First-principles data

r²SCAN gives an O atom (bonded to 2 In and 1 Zn; to 3 In and 1 Zn without the defect; 3.07 Å from the defect) at an O vacancy holding two H (charge 0; as two H on metals; the missing O was bonded to 4 In; nearest metals In at 1.9 Å, In at 2.4 Å, In at 2.6 Å, In at 3.5 Å and In at 3.6 Å) in amorphous In-Ga-Zn oxide (In:Ga:Zn = 2:1:1) (remark: not checked against measurements; a learned potential made the glass; includes a lasting rearrangement of the glass; with the core hole its sign may differ) an O 1s binding energy shift in the initial-state approximation, relative to the O mean in the pristine film of -0.27 eV and an initial-state contribution to the O 1s binding energy shift, referenced to the same atom with no defect present of -0.10 eV.
r²SCAN gives an O atom (bonded to 3 Ga; 2.37 Å from the defect) at an O vacancy (charge +2; the missing O was bonded to 3 Ga; nearest metals Ga at 2.0 Å, Ga at 2.1 Å, Ga at 2.7 Å, Ga at 3.0 Å and Ga at 3.0 Å) in am-Ga2O3 (remark: not checked against measurements; a learned potential made the glass; without the cell's charged background, about 0.2 eV higher per unit of positive charge; with the core hole its sign may differ) an O 1s binding energy shift in the initial-state approximation, relative to the O mean in the pristine film of 0.38 eV and an initial-state contribution to the O 1s binding energy shift, referenced to the same atom with no defect present of 0.19 eV.
transition-state theory on ωB97M-V//PBE0-D3(BJ) gives the gas-phase reaction Si3H8 + H2O → SiH(SiH3)2(OH) + H2 (remark: not checked against measurements; the barrier from the reactants' complex may be much higher) a log10 k_eff (s⁻¹) per molecule at 100 Pa co-reactant pressure and 200 °C of -13.7, a log10 k_eff (s⁻¹) per molecule at 100 Pa co-reactant pressure and 300 °C of -10.8 and a log10 k_eff (s⁻¹) per molecule at 100 Pa co-reactant pressure and 400 °C of -8.8.
rev-vdW-DF2 predicts that the NiSi2(111) slab with one Mo atom substituted at the Ni site 3.8 Å below its Si-terminated surface has a Mo height above the topmost atoms of the clean surface of -3.77 angstrom, a Mo displacement from the ideal lattice site of 0.04 angstrom, a shortest d(Mo–Si) of 2.44 angstrom, a net charge on molybdenum (Bader partitioning) of -0.30 e and a maximum host-atom displacement of 0.22 angstrom.
r2SCAN+rVV10 predicts that the reaction CoCp(CO)2 → Co(C5H5)(CO)* + CO (CoCp(CO)2 = dicarbonyl(cyclopentadienyl)cobalt) on amorphous Al2O3 with 7.2×10¹⁴ OH/cm² (1.11 nm² cell) (remark: this method missed its lab check on barriers; includes a surface proton's move; one patch of a glass that a learned potential made; the slab has a lower form) has an E_a from the adsorbed state of 1.62 eV.
ωB97M-V//ωB97X-D3(BJ) predicts that IrO(g) + e⁻ → Ir(g) + O⁻(g) (remark: not checked against measurements; includes a large, rough spin-orbit shift; a ground state's spin is unsure) has a thermochemical threshold at 0 K of 3.07 eV.
r2SCAN+rVV10 predicts that one He atom in Zr2Al2O7 in non-crystalline form (at one cell's bottleneck, in a ring of 1 Al, 3 Zr and 4 O atoms, centred 1.63 Å from the nearest atom of the undisturbed glass, closest contact He to O 1.90 Å) (remark: not checked against measurements; a learned potential made the glass) has an activation energy for permeation, from the gas phase to the top of the easiest path through the glass of 1.94 eV, a diffusion activation energy E_D (maximum along the most favourable pathway through the glass, measured from the most stable site) of 1.45 eV and a ΔE_ZPE for the barrier to permeation of 0.09 eV.
PBEsol on r2SCAN+rVV10 geometries predicts that a free-standing (111) film of 5 cation layers cut from monoclinic (P21/c) HfO2 (with 1 × (O replaced by 2 Cl) on each face per 49 Å² cell) (remark: not checked against measurements) has a surface energy per unit area (mean of both faces, relative to the crystal and free HCl and H2O at 0 K) of 0.92 J/m2, a formation energy relative to bulk monoclinic P21/c and gas-phase HCl and H2O at 0 K of 279.8 meV per cation, a substitution energy per O replaced with 2 Cl, relative to the clean slab, with HCl as reactant and H2O as by-product (negative if exothermic) of -1.452 eV and a magnitude of the vacuum-level offset between the two faces of 0.00 eV.